DFT results

Calculations on an O atom (bonded to 2 In and 1 Zn; 3.53 Å from the defect) at an O vacancy (charge 0; the missing O was bonded to 3 In and 1 Ga; nearest metals In at 1.7 Å, In at 2.2 Å, Ga at 2.2 Å, In at 2.3 Å and Ga at 3.5 Å) in InGaZnO$_4$ in the amorphous state with HSE06 on r2SCAN geometries (remark: such values missed their lab check; a learned potential made the glass; it may ionize in a larger cell) yield a ¹⁷O quadrupolar coupling constant C_Q of 5.07 MHz.
Calculations on an O atom (bonded to 3 In and 1 Zn at 2.02 to 2.20 Å) in amorphous In-Ga-Zn-O (In:Ga:Zn = 5:1:3) (no defects, quench #3) with HSE06 on r2SCAN geometries (remark: such values missed their lab check; a learned potential made the glass) yield a ¹⁷O quadrupolar coupling constant C_Q of 2.99 MHz.